[r²SCAN+rVV10] Li3SmI6 [C2/m]: density = 4.59 g/cm³, energy above competing phases = 19 meV/atom
[GGA-PBEsol] HfTa3C2N2 [P4/mmm]: density = 14.69 g/cm³, energy above competing phases = 95 meV/atom, states at Fermi level = 0.34 per eV per atom
[r2SCAN meta-GGA] AgZnAuSiTe4 [I-4]: density = 6.40 g/cm³, cohesive energy = 2.88 eV/atom
[r2SCAN meta-GGA] SiC [P63]: density = 3.18 g/cm³, energy above competing phases = 38 meV/atom, cohesive energy = 6.40 eV/atom; vs measured: SiC (moissanite (hexagonal), P63mc): density 3.2 g/cm³; SiC (phase not stated): cohesive energy 283 kcal/mol, or 6.14 eV per atom (heat of vaporization)
[r²SCAN+rVV10] Lu2PSe [R-3m]: density = 8.95 g/cm³, energy above competing phases = -17 meV/atom, cohesive energy = 5.79 eV/atom, states at Fermi level = 0.29 per eV per atom
[r²SCAN+rVV10] AgCuZnAlSe4 [P3m1]: density = 5.25 g/cm³, energy above competing phases = 188 meV/atom, cohesive energy = 3.36 eV/atom, states at Fermi level = 0.22 per eV per atom
[r2SCAN meta-GGA] ScAlO3 [P63/mmc]: density = 3.85 g/cm³, energy above competing phases = 24 meV/atom, cohesive energy = 6.79 eV/atom; vs measured: ScAlO3 (perovskite, Pnma): density 4.28 g/cm³
[r2SCAN meta-GGA] antifluorite Rh2P: density = 9.42 g/cm³, energy above competing phases = -214 meV/atom, cohesive energy = 5.60 eV/atom, states at Fermi level = 0.30 per eV per atom; vs measured: density 9.13 g/cm³ (cubic)
[r²SCAN+rVV10] NbS2 [P63/mmc]: density = 4.49 g/cm³, cohesive energy = 5.49 eV/atom, states at Fermi level = 0.481 per eV per atom; vs measured: NbS2 (R3m): density 4.54 g/cm³; NbS2 (phase not stated): cohesive energy 5.68 eV per atom
[r2SCAN meta-GGA] Li2WN2 [R3m]: density = 6.25 g/cm³, energy above competing phases = 44 meV/atom, cohesive energy = 4.94 eV/atom, states at Fermi level = 0.08 per eV per atom
[r2SCAN meta-GGA] rutile GeO2 [P42/mnm]: density = 6.22 g/cm³, energy above competing phases = -472 meV/atom, cohesive energy = 5.00 eV/atom; vs measured: density 6.239 g/cm³ (α, tetragonal, 293 K), cohesive energy 340.9 kcal/mol (rutile)
[r²SCAN+U] Cr4Ti5GeO18 [P-1]: density = 4.72 g/cm³, energy above competing phases = 30 meV/atom